Compound; Case; Method; Remark; Result
SiO2(101) (α-cristobalite, 4.9 single silanols/nm²); "band of the symmetric C-H stretch of CH2 bonded to two C (mixed with the C-H stretch of CH2 bonded to two C; the lower in wavenumber of 2 such; one mode per cell) at the reacting site after the step O-H* + Ir(EtCp)(cod) → O-Ir(cod)* + EtCpH (cod = 1,5-cyclooctadiene), simulation cell of 1.6 nm²"; r²SCAN+rVV10; "not checked against measurements; the product may have lower forms"; integrated IR absorption intensity per cell, polarised along the surface normal 24 km/mol
β-Si3N4(0001) with 6.0 NH2 and 6.0 NH per nm²; "band of the rock of NH2 bonded to Si (mixed with the wag of NH2 bonded to Hf and Si; the higher in wavenumber of 2 such; 2 modes per cell) at the reacting site after the step N-H* + HfBr4 → N-HfBr3* + HBr, 1.5 nm² cell"; rev-vdW-DF2; "not checked against measurements; the product may have lower forms"; integrated IR absorption intensity per cell, polarised along the surface normal 3.4 km/mol
bare Si(001) slab with the (2×1) reconstruction; "band of the scissor of GeH2 bonded to Ge (mixed with the scissor of GeH2 bonded to Ge and Si; one mode per cell) at the reacting site after the step Ge2H6(g) → Ge2H5* + H* (at neighbouring atoms of two dimers in one row (bare Si and bare Si)), simulation cell of 2.4 nm²"; r²SCAN+rVV10; "not checked against measurements; the product may have lower forms"; integrated IR absorption intensity per cell, polarised along the surface normal 4.0 km/mol
amorphous InGaZnO4 with 6.9 OH/nm²; "band of the bend of OH bonded to Ga (the lower in wavenumber of 2 such; one mode per cell) at the reacting site before the step O-ZrCl3* + H2O → O-ZrCl2(OH)* + HCl (earlier: ZrCl4 binds at O-H and loses Cl as HCl), simulation cell of 1.2 nm²"; DFT-PBEsol; "not checked against measurements; one small patch, and a learned potential made the glass; other bonds also changed, which the equation doesn't show; rough, from few k-points"; infrared intensity per cell, sum of the two in-plane polarizations 80 km/mol